Computed values

TiO2:Sb,Li (rutile, 3 Sb_Ti + 1 Li_Ti in 16 f.u.), lowest-energy config. found, stress = 0, SG C2, ideal rutile axes, a ≤ b / PBEsol (remark: not checked against measurements; the rutile cell can't hold a distortion that may lower it; its symmetry isn't settled; undoped rutile TiO2 comes out much too soft; includes local shifts around the defects) / mean polar displacement of Ti along a 0.000 Å / mean polar displacement of Ti along b 0.000 Å / mean polar displacement of Ti along c 0.002 Å / ionic polarization from formal charges 0.3 μC/cm²
8-formula-unit BaTiO3 perovskite supercell with 1 Na substituted for Ba and 1 Ta for Ti, SG Cm, 1 SQS, stress = 0, pseudocubic a ≤ b ≤ c / LDA (remark: not checked against measurements; includes local shifts around the defects) / mean polar displacement of Ti along a 0.078 Å / mean polar displacement of Ti along b 0.078 Å / mean polar displacement of Ti along c 0.083 Å